Calculated properties

According to DFT (LDA), Sn2CdS3 [I4/mmm] has a theoretical band gap Eg of 0.00 eV.

At the rVV10 level, a 2D slab of Te₂As₂Se [R-3m] (2-layer slab) shows a theoretical band gap Eg of 0.51 eV. As measured, bulk Te2As2Se (amorphous) has an optical gap of 0.89 eV (optical absorption edge).

At the DFT-r2SCAN level, CoTi(0 0 1) surface [Cmcm] (7.9-Å-thick slab) shows a theoretical band gap Eg of 0.00 eV. When bulk CoTi (Pm-3m) is measured, the band gap is 0 eV (a metal, no gap).

At the r2SCAN+rVV10 level, Pb₂Ru [I4/mcm] shows a theoretical band gap Eg of 0.00 eV.

At the r2SCAN+SOC level, a (001) slab of Rh₃Ti₂ (approx. thickness 8 Å, Ni instead of the outermost Rh) shows a theoretical band gap Eg of 0.00 eV.

According to DFT-r2SCAN, ordered In₀.₈Ga₀.₂As(1 0 0) surface [I-4] (4.7-Å-thick slab) has a theoretical band gap Eg of 0.00 eV. When In0.8Ga0.2As (alloy, F-43m) is measured, the band gap is 0.51 eV (film, 300 K, direct; epitaxial single crystal on (100) GaAs, n = 1e17-1e18 cm-3, electroreflectance).

According to AM05, Ruddlesden-Popper Fe₂Sr₃O₆(1 0 1) surface [I4/mmm] (11.2-Å-thick slab) (remark: not the ground state) has a theoretical band gap Eg of 0.00 eV.

According to DFT-HSE06, RhZr₄Ge(1 0 0) surface [I422] (9.8-Å-thick slab) has a theoretical band gap Eg of 0.00 eV.

At the DFT-PBEsol level, LaPd3Ni2 [P6/mmm] shows a theoretical band gap Eg of 0.00 eV.

According to HSE03, ordered In₀.₅GaAl₀.₅O₃(11-20) surface [R-3] (10.3-Å-thick slab) has a theoretical band gap Eg of 3.57 eV.

According to DFT-r2SCAN, Al₆Ga₂Fe(10-10) surface [P-62m] (12.1-Å-thick slab) has a theoretical band gap Eg of 0.00 eV.

According to DFT-HSE06, Ga₂Ge₂O₇(0 1 0) surface [P2₁/c] (14.6-Å-thick slab) has a theoretical band gap Eg of 3.86 eV.

According to DFT-PBEsol, the (010) surface of Co2Pt4CuAl [Cm] (5.4 Å film) has a theoretical band gap Eg of 0.00 eV.

According to DFT-HSE06, HgBeS₂(1 0 0) surface [Pna2₁] (9.6-Å-thick slab) has a theoretical band gap Eg of 2.79 eV.

At the MS-B86bl level, Cu₂PSe₄(1 0 1) surface [I-42m] (14.5-Å-thick slab) shows a theoretical band gap Eg of 0.00 eV.

At the DFT-r2SCAN level, InSb₃Se₆(0 1 0) surface [P2₁/m] (4.1-Å-thick slab) shows a theoretical band gap Eg of 1.43 eV.

At the DFT-PBEsol level, Ag₅CuNi₈ [Amm2] shows a theoretical band gap Eg of 0.00 eV.

According to DFT-r2SCAN, Sn₆MgBa₂(11-20) surface [P-3m1] (10.4-Å-thick slab) has a theoretical band gap Eg of 0.00 eV.

At the DFT-HSE06 level, a (100) slab of FeBaSi₃ (thickness ≈ 8 Å, indices referred to the ordered cell, Cu substituted for the outermost Fe) shows a theoretical band gap Eg of 0.00 eV.

At the optB88-vdW level, Ni₂MoHg [P4/mmm] shows a theoretical band gap Eg of 0.00 eV.

According to HISS, Sc3NiZn2 [P2/m] has a theoretical band gap Eg of 0.00 eV.

At the HISS level, AuKCl₂(1 0 0) surface [C2/m] (12.2-Å-thick slab) shows a theoretical band gap Eg of 5.64 eV.

According to DFT-HSE06, AgCuZrSi₂ [F222] has a theoretical band gap Eg of 0.00 eV.

According to DFT-r2SCAN, Rh₂Sc₇Se₂(0 1 0) surface [Imm2] (21.0-Å-thick slab) has a theoretical band gap Eg of 0.00 eV.